Simulation summary

We ran r2SCAN on IrNb3(PO4)6 (R3) and found that its computed hydrostatic deformation potential of the lowest direct gap (dE/d ln V) is -0.38 eV and its K is 62.7 GPa.
We ran r2SCAN on BaIn2O4 (Pnma) and found that its Ba 5p electron count per atom (filled states) is 5.8, its occupied Ba 5p band centre relative to the VBM is -10.30 eV, its In 5s electron count per atom (filled states) is 0.6, its occupied In 5s band centre relative to the VBM is -4.26 eV, its In 5p electron count per atom (filled states) is 0.8 and its occupied In 5p band centre relative to the VBM is -2.42 eV.